Computed values

| formula | space group | case | theory | remark | result |
|---|---|---|---|---|---|
| pristine AlN (10-10) facet | - | C atom (in C2H6N; bonded to 3 H and N; C-N 1.42 Å) of reacted HfCp(NMe2)3 (split into C9H17HfN2 (on Al and N) and C2H6N (on Al)), θ = 0.59 nm⁻² | PBEsol ΔSCF on r2SCAN+rVV10 geometries | not checked against measurements; other products may be lower | core-level C 1s binding-energy shift (relative to C bonded to 3 H and N in gaseous HfCp(NMe2)3) -0.31 eV |
| atomic Cl coadsorbed with a pre-existing F adlayer (16.3 atoms nm⁻²) on Si-terminated NbSi2(10-12) | - | slab area 1.53 × 10⁻¹⁴ cm² per cell | rev-vdW-DF2 | the surface itself rearranges; the layer has a lower arrangement that the search missed; may include a further rebuilding of the surface | shortest bond from adsorbate Cl to surface Si 2.06 Å |
| TiN(111) with the next N layer sites fully taken by O and one third of the O capped with H | - | band of the bend of OH bonded to three Ti (2 modes per cell) at the reacting site before the step O-H* + SiMe3(NMe2) → O-SiMe3* + HNMe2, computational cell 0.9 nm² in area | PBEsol | not checked against measurements; an idealized termination | infrared intensity (per cell, field normal to the surface) 0.0 km/mol |
| ordered Hf0.5Zr0.5O2 | Pc | C_O–Al_Zr, polar orthorhombic phase, alternating Hf/Zr (001) layers, charge state 0, S = 1/2, O site coordinated by 1 Hf and 2 Zr (average distance 2.11 Å), approximately C1 symmetry | r2SCAN on HSE06 geometries | - | net spin on all the Al atoms 0.01 electrons; net spin on all the C atoms 0.75 electrons; net spin on all the Hf atoms 0.01 electrons; net spin on all the O atoms 0.20 electrons; net spin on all the Zr atoms 0.02 electrons |
| cobalt metal | P6_3/mmc | S_i diffusion, spin-polarized (FM), slow axis, [001] | r2SCAN + harmonic transition-state theory on rescaled RPBE geometries and vibrations | not checked against measurements; this functional tends to overestimate metals' moments; most of the impurity would be trapped at vacancies, so a measured diffusivity would be lower | log10 of the diffusivity in m²/s (100 °C) -19.5; log10 of the diffusivity in m²/s (400 °C) -14.1; log10 of the diffusivity in m²/s (800 °C) -11.6; activation energy of diffusion (Arrhenius slope at 400 °C) 0.90 eV; log10 of the diffusion prefactor D0 in m²/s (400 °C) -7.3 |
| gaseous Zn(GeH3)Cl | - | name: chloro(germyl)zinc | binary-encounter-Bethe (BEB) theory on G0W0 levels//ωB97X-D3(BJ) | not checked against measurements | total electron-impact ionization cross section at 100 eV 10.7 Å²; total electron-impact ionization cross section at 200 eV 8.50 Å²; total electron-impact ionization cross section at 500 eV 5.18 Å²; total electron-impact ionization cross section at 1000 eV 3.24 Å² |
| single-atom I adsorbate on the mixed Co+Si termination of CoSi2(110) | - | - | RPBE//rev-vdW-DF2 | the same calculation in rev-vdW-DF2 missed its lab check | adsorption energy (negative if bound) -2.05 eV; formation energy (against HI(g) and H2(g)) -1.01 eV |
| Cu | Fm-3m | randomly placed Ta atoms on Cu sites, 2.9 per 100 lattice sites | PBEsol | - | density of states at the Fermi level 0.34 states/(eV atom) |
| W2C | P-31m | Hf on W's site, rich limits set by the pure elements or spontaneous vacancies, ignoring other compounds | optB86b-vdW on r2SCAN geometries | not checked against measurements | solution energy (W-rich, Hf from bulk Hf) -1.43 eV; solution energy (C-rich, Hf from bulk Hf) -1.51 eV |
| gas-phase formation of Ti(HCOO)(CH3)Cl2 and HCl from Ti(CH3)Cl3 and HCOOH by protonolysis | - | - | PBE0-D3(BJ)//ωB97X-D3(BJ) | the same calculation in ωB97M-V missed its lab check on transition metals' reaction enthalpies | reaction enthalpy at 298 K 22.0 kJ/mol |
| baddeleyite (zirconium(IV) oxide) | - | H_i–Sr_Zr, charge state -1 | r2SCAN | - | Bader charge of O (one atom 3.1 Å from the defect's centre) -1.33 e; Bader charge of Zr (one atom 3.2 Å from the defect's centre) 2.62 e; Bader charge of O (one atom 3.2 Å from the defect's centre) -1.34 e; Bader charge of O (mean over 2 atoms 3.5 Å from the defect's centre) -1.36 e; Bader charge of O (one atom 3.7 Å from the defect's centre) -1.31 e; Bader charge of O (one atom 3.9 Å from the defect's centre) -1.35 e |
| W(110) with a (2×1) half-layer of O in threefold hollows | - | band of the symmetric C-H stretch of CH3 bonded to Si (3 modes per cell) at the reacting site after the step SiMe3(NMe2) → SiMe3* + NMe2*, computational cell 1.1 nm² in area | PBEsol | not checked against measurements; the product may have lower forms | infrared intensity (per cell, field normal to the surface) 5.0 km/mol |
| AlSc | Pm-3m | Cu diffusing by the vacancy mechanism, at an Al lattice site with a paired Al vacancy, rich limits bounded by the pure elements or by spontaneously forming vacancies, no competing compounds included | PBEsol on r2SCAN geometries | the same calculation in r2SCAN missed its lab check; the whole cell distorts, so it may depend on the cell's size; diffusion in real samples may be far faster | activation energy of diffusion with equilibrium vacancies (Sc-rich) 3.22 eV; activation energy of diffusion with equilibrium vacancies (Al-rich) 4.15 eV |
| ferroelectric LiTaO3 | R3c | Pt on Li's site | r2SCAN with HSE06 band edges | such peaks were too low in GaN | emission peak if radiative (hole capture at charge -1) 2.12 eV |
| gas-phase formation of Ta(CH3)Cl4 and CH4 from Ta(CH3)2Cl3 and HCl by protonolysis | - | - | transition-state theory with Eckart tunneling on PBE0-D3(BJ)//ωB97X-D3(BJ) | the same calculation in ωB97M-V missed its lab check on rates | log10 of the rate constant in cm³ molecule⁻¹ s⁻¹ (100 °C, high-pressure limit) -17.2; log10 of the rate constant in cm³ molecule⁻¹ s⁻¹ (200 °C, high-pressure limit) -16.4; log10 of the rate constant in cm³ molecule⁻¹ s⁻¹ (300 °C, high-pressure limit) -15.9; log10 of the rate constant in cm³ molecule⁻¹ s⁻¹ (400 °C, high-pressure limit) -15.5 |
| amorphous indium-zinc oxide (1:2 In:Zn) | - | O atom (of a hydroxyl; neighbours Zn at 2.05 Å (which has 5 O), In at 2.17 Å (6 O), Zn at 2.38 Å (5 O); H at 0.966 Å; 0.97 Å from the defect) at interstitial H (charge -1; as a hydroxyl; nearest metals Zn at 2.5 Å, In at 2.8 Å, Zn at 2.9 Å, Zn at 3.1 Å and In at 3.1 Å) | r2SCAN | not checked against measurements; a learned potential made the glass; it may ionize in a larger cell; metals trap two of the electrons, and in HSE06 such forms are almost never as stable as charge +1; without the cell's charged background, about 0.2 eV higher per unit of positive charge; with the core hole its sign may differ | initial-state O 1s binding-energy shift (relative to its element's mean in the defect-free film) 0.35 eV; initial-state O 1s binding-energy shift (relative to the same atom without the defect) 0.81 eV |
| amorphous In-Ga-Zn oxide (In:Ga:Zn = 2:3:1) | - | Ga atom (bonded to 4 O; 3.51 Å from the defect) at an O vacancy holding two H (charge 0; as two H on metals; the missing O was bonded to 2 In and 1 Ga; nearest metals Ga at 1.8 Å, In at 2.1 Å, In at 2.5 Å, Ga at 3.0 Å and Zn at 3.0 Å) | r2SCAN | not checked against measurements; a learned potential made the glass; with the core hole its sign may differ | initial-state Ga 1s binding-energy shift (relative to its element's mean in the defect-free film) -0.33 eV; initial-state Ga 1s binding-energy shift (relative to the same atom without the defect) 0.17 eV |
| zinc-blende ZnS(110), with one H2S for each top Zn, a third of them split into SH and H | - | Si atom (in Cl5Si2; bonded to 2 Cl and Si, and to S of the surface) of the adsorbed product of the step S-H* + Si2Cl6 → S-Si(SiCl3)Cl2* + HCl (SiCl3 = trichlorosilyl), coverage 0.82 per nm² | HSE06 ΔSCF on r2SCAN+rVV10 geometries | not checked against measurements; the surface is metastable, as it has a lower form; the product may have lower forms | core-level Si 2p3/2 binding-energy shift (relative to Si bonded to 3 Cl and Si in gaseous Si2Cl6) -2.21 eV |
| reaction Ru(acac)2(CO)2(g) → Ru(s) + 6 CH2CO(g) + H2(g) | - | acac: acetylacetonate | rev-vdW-DF2 | this method missed its lab check, putting depositions too far uphill | electronic reaction energy 8.76 eV; reaction free energy with each gas at 1 bar (200 °C) 3.20 eV; reaction free energy with each gas at 1 bar (300 °C) 2.22 eV; reaction free energy with each gas at 1 bar (400 °C) 1.23 eV |
| silicon (001) (clean, 2x1 reconstruction) | - | band of the Ge-H stretch of GeH3 bonded to Si (the higher in wavenumber of 2 such; one mode per cell) at the reacting site after the step GeH4(g) → GeH3* + H* (at the two atoms of one dimer (bare Si and bare Sn)), computational cell 2.4 nm² in area | PBEsol | the product may have lower forms | harmonic wavenumber 2074 cm-1 |
| a-InGaZnO4 surface at a coverage of 6.9 OH/nm² | - | band of the O-H stretch of hydrogen-bonded OH bonded to Ga and In (one mode per cell) at the reacting site before the step O-AlCl2* + H2O → O-AlCl(OH)* + HCl (earlier: AlCl3 monomer binds at O-H and loses Cl as HCl), computational cell 1.2 nm² in area | rev-vdW-DF2 | such values missed their lab check in r2SCAN+rVV10; one small patch, and a learned potential made the glass | harmonic wavenumber 3200 cm-1 |
| single H atom bound to the Al/Co-terminated CoAl(110) slab already carrying 17.6 extra Co adatoms per nm² | - | slab area 0.91 × 10⁻¹⁴ cm² per cell | rev-vdW-DF2 | this method missed its lab check on clean surfaces | formation energy (against H2(g)) -0.64 eV; change in adsorption energy from the clean surface (positive if weaker) 0.09 eV |
| SiI3OC(CH3)(CHC(CH3)(O)) adsorbed on Ni/Si-terminated NiSi(010) (axes b < a < c) | - | - | rev-vdW-DF2 | a lower, chelated state may have been missed | O-Si bond length within the adsorbate 1.61 Å; longest Si-I bond length within the adsorbate 2.52 Å |
| AlAu | P2_1/m | rearranged defect that replaces one Al with Cl, beta = 92° | r2SCAN | not checked against measurements | formation energy relative to that of Cl on Al's site, at the 2e Al site whose nearest neighbor is Au at 2.61 Å -0.17 eV; formation energy relative to that of Cl on Al's site, at the 2e Al site whose nearest neighbor is Au at 2.59 Å -0.34 eV |
| gaseous Ga(O)Me | - | name: methyloxogallium | G0W0@ωB97X-D3(BJ)//ωB97X-D3(BJ) | not checked against measurements | binding energy of occupied level 8 (counted from the highest, with levels of like energy grouped) 28.2 eV |
| gaseous SiH2I2 | - | name: diiodosilane | binary-encounter-Bethe (BEB) theory on G0W0 levels//ωB97X-D3(BJ) | not checked against measurements | electron energy at the peak of the ionization cross section 54 eV |
| non-crystalline HfO2 layer over a non-crystalline SiO2 underlayer | - | O atom (bonded to 2 Si at 1.67 to 1.71 Å and 1 Hf at 2.44 Å; 3.2 Å from the defect's centre; 1.5 Å into the amorphous SiO2 from the interface) at interstitial H (charge +1; 0.1 Å into the amorphous SiO2 from the interface) in a stack | HSE06 | one small model of the interface | intrinsic-atomic-orbital (IAO) charge of O (ground state) -0.88 e |
| F/a-HfO2 at 6.7 F atoms nm⁻² | - | F atom (bonded to Hf of the surface) of reacted ClF3 (split into ClF2 (on Hf) and F (on Hf)), θ = 0.84 nm⁻² | r2SCAN on r2SCAN+rVV10 geometries | one small patch, and a learned potential made the glass; the surface is metastable, as it has a lower form; other products may be lower | Bader charge of F (ground state) -0.66 e; Bader charge of F (with the core hole, counting its charge) 0.02 e; adsorbate's gain of Bader electrons with the core hole (which overstates the charge transfer) 0.22 |
| NH2O⁻-mediated scission of the Si–As bond in SiH2(OH)–AsH2 in water (Si:As cluster model) | - | 3 additional explicit water molecules, 1 M etchant, associative mechanism | ωB97M-V/C-PCM//B3LYP-D4 | this method missed its lab check; the change with temperature is unreliable | log10 of the Eyring rate per bond in s⁻¹ (80 °C, 1 mol/L of etchant) 6.9 |
| bare Ge(100), with buckled dimers (p(2×2)) | - | surface Ge atom (bonded to 3 Ge, and to N of the adsorbate; 0.7 Å below the adsorbate-free surface's top heavy atom) beside intact adsorbed NH3, coverage 0.78 per nm² | r2SCAN on r2SCAN+rVV10 geometries | - | Bader charge of Ge (ground state) 0.24 e; Bader charge of Ge (with the core hole, counting its charge) 0.05 e |
| elementary step H2* → 2H* on Mo(110) in the presence of 12.5 NH* per nm² | - | slab area 1.12 × 10⁻¹⁴ cm² per cell | rev-vdW-DF2 | this method missed its lab check on clean surfaces' barriers; it binds differently on the clean surface | energy of the transition state less that on the clean surface, both relative to the gas 0.27 eV |
| GaAs (110) surface, otherwise clean | - | reaction SH* → S* + H* (decomposition of an adsorbed fragment; the group's H moves to a surface As atom that is bonded to its site) at two bonded surface atoms (Ga-SH and As-H), slab model with a 1.35 nm² lateral cell | r2SCAN+rVV10 | - | zero-point correction to the activation barrier -0.07 eV; zero-point correction to the reaction energy -0.01 eV |